Relaxed structures from a DFT study of these cases:
- the etch step (*Ge)(*GeF)(*Si)SiF + H(g) → (*GeF)(*Si)SiHF + *Ge• (H• breaking the Si-Ge back bond, from the Si side) on Si0.5Ge0.5(100)-(2×1), with one F on each dimer atom
- the etch step H(g) → H (on the site's neighbour Ge), with the surface's Ge-Ge parted (the first reaction of H• near the Si-Ge back bond of (*Ge)(*GeF)(*Si)SiF) on Si0.5Ge0.5(100)-(2×1), with one F on each dimer atom

They can include metastable forms, forms that only their symmetry keeps from distorting, and reference structures, such as a clean host or a free molecule. Many lattices were held, and may come from another functional. Learned potentials proposed many of the starting structures, and made any amorphous part.

A slab (8 F, 28 Ge, 17 H and 28 Si atoms, net moment 1 μB), relaxed in r2SCAN+rVV10 with the first 32 atoms held:
81
Lattice="11.0667 0 0 0 11.0667 0 0 0 25" pbc="T T F"
H 3.598 0.842 6.015
H 9.121 0.841 6.005
H 4.704 1.916 6.021
H 10.257 1.954 6.036
H 0.807 3.582 6.037
H 6.372 3.599 6.016
H 1.93 4.685 6.029
H 7.483 4.721 6.046
H 9.133 6.326 6.044
H 3.584 6.371 6
H 4.724 7.489 6.036
H 10.237 7.505 6.044
H 0.831 9.102 6.049
H 6.342 9.119 6.042
H 1.928 10.234 6.016
H 7.467 10.225 6.018
Ge 2.767 0 6.959
Ge 8.3 0 6.959
Si 0 2.767 6.959
Ge 5.533 2.767 6.959
Ge 2.767 5.533 6.959
Si 8.3 5.533 6.959
Si 0 8.3 6.959
Si 5.533 8.3 6.959
Si 1.383 1.383 8.343
Ge 6.917 1.383 8.343
Si 4.15 4.15 8.343
Ge 9.683 4.15 8.343
Si 1.383 6.917 8.343
Si 6.917 6.917 8.343
Ge 4.15 9.683 8.343
Ge 9.683 9.683 8.343
Si 2.722 2.807 9.669
Si 0.061 5.514 9.713
Ge 5.541 5.528 9.724
Si 8.256 8.301 9.683
Si 5.545 11.055 9.721
Ge 0 0.046 9.762
Ge 8.321 2.745 9.794
Ge 2.753 8.27 9.751
Ge 4.103 1.395 11.006
Ge 9.66 6.903 10.993
Si 1.386 4.12 11.139
Si 6.925 4.168 11.095
Si 1.396 9.701 11.066
Si 9.711 1.405 11.222
Ge 4.169 6.9 11.226
Ge 6.906 9.671 11.16
Ge 5.523 2.777 12.413
Si 8.285 5.545 12.385
Ge 11.027 8.351 12.381
Si 2.76 11.05 12.38
Ge 8.327 0.009 12.623
Si 0.036 2.765 12.56
Ge 2.761 5.46 12.635
Si 5.539 8.306 12.622
Si 1.431 1.3 13.815
Si 6.959 6.848 13.836
Si 4.108 9.759 13.835
Ge 9.668 4.227 13.867
Ge 1.287 6.969 13.89
Si 9.758 9.66 13.932
Ge 6.824 1.417 13.98
Ge 3.854 4.457 14.631
Si 4.999 0.424 15.136
Ge 7.764 3.345 15.127
Si 10.552 6.046 15.141
Ge 8.801 7.779 15.075
Ge 2.246 8.877 15.065
Si 0.493 10.623 15.093
Ge 3.249 2.138 15.159
Si 6.087 5.142 15.213
H 3.031 5.193 15.732
F 10.927 5.639 16.636
F 0.133 11.047 16.587
F 5.342 11.048 16.628
F 6.014 5.636 16.732
F 8.292 8.21 16.692
F 2.712 8.445 16.695
F 2.669 2.206 16.815
F 8.229 2.981 16.773

A slab (8 F, 28 Ge, 17 H and 28 Si atoms, net moment 1 μB), relaxed in r2SCAN+rVV10 with the first 32 atoms held:
81
Lattice="11.0667 0 0 0 11.0667 0 0 0 25" pbc="T T F"
H 3.598 0.842 6.015
H 9.121 0.841 6.005
H 4.704 1.916 6.021
H 10.257 1.954 6.036
H 0.807 3.582 6.037
H 6.372 3.599 6.016
H 1.93 4.685 6.029
H 7.483 4.721 6.046
H 9.133 6.326 6.044
H 3.584 6.371 6
H 4.724 7.489 6.036
H 10.237 7.505 6.044
H 0.831 9.102 6.049
H 6.342 9.119 6.042
H 1.928 10.234 6.016
H 7.467 10.225 6.018
Ge 2.767 0 6.959
Ge 8.3 0 6.959
Si 0 2.767 6.959
Ge 5.533 2.767 6.959
Ge 2.767 5.533 6.959
Si 8.3 5.533 6.959
Si 0 8.3 6.959
Si 5.533 8.3 6.959
Si 1.383 1.383 8.343
Ge 6.917 1.383 8.343
Si 4.15 4.15 8.343
Ge 9.683 4.15 8.343
Si 1.383 6.917 8.343
Si 6.917 6.917 8.343
Ge 4.15 9.683 8.343
Ge 9.683 9.683 8.343
Si 2.728 2.806 9.67
Si 0.04 5.522 9.705
Ge 5.54 5.528 9.733
Ge 2.759 8.281 9.741
Si 8.26 8.293 9.691
Si 5.552 11.038 9.727
Ge 0.002 0.046 9.768
Ge 8.327 2.752 9.789
Ge 4.121 1.391 10.996
Ge 9.652 6.897 11.02
Si 1.359 4.124 11.104
Si 6.944 4.17 11.093
Si 1.413 9.707 11.066
Si 9.713 1.412 11.219
Ge 4.16 6.917 11.219
Ge 6.908 9.639 11.181
Ge 5.537 2.794 12.409
Si 8.277 5.537 12.43
Ge 0 8.334 12.379
Si 2.78 11.063 12.384
Ge 8.335 0.004 12.61
Si 0.042 2.777 12.558
Ge 2.715 5.491 12.587
Si 5.542 8.266 12.669
Si 1.438 1.313 13.816
Si 4.118 9.76 13.841
Ge 6.826 1.398 13.945
Ge 4.206 4.119 13.944
Ge 9.677 4.217 13.892
Si 6.96 6.808 13.932
Ge 1.296 6.953 13.935
Si 9.795 9.675 13.889
Si 5.006 0.427 15.142
Ge 3.279 2.181 15.119
Ge 8.841 7.835 15.067
Ge 2.256 8.887 15.066
Si 0.503 10.628 15.085
Ge 7.833 3.23 15.175
Si 10.543 6.053 15.173
Si 6.595 5.265 15.724
H 5.3 5.213 16.439
F 8.375 8.443 16.639
F 0.148 11.043 16.581
F 5.379 11.06 16.629
F 8.483 2.62 16.684
F 10.924 5.653 16.666
F 2.741 8.488 16.701
F 2.761 2.535 16.751
F 7.672 5.77 16.82
